DFT results

Q: What does rev-vdW-DF2 give for the elementary step CH₂CCC* + * → CH₂C* + C2* on Ru(101̄5) (remark: not checked against measurements)?
A: The ΔE_rxn (species adsorbed separately) is -0.85 eV.

Q: What does r2SCAN+rVV10//rev-vdW-DF2 give for the reaction Rh(PF3)* → Rh* + PF3* on Rh(111) precovered with 3.0 PF3 per nm² (1.01 nm² cell) (remark: this method puts whole depositions too far uphill; the slab's lower magnetic state isn't used)?
A: The ΔE_rxn (species adsorbed separately) is -0.16 eV.